With GW (G₀W₀@r2SCAN), we obtain for Zn3Pb3Se5Te (space group P3m1) (in the unit cell of Zn3Hg3Se5Te) a calculated Eg (direct) of 1.358 eV.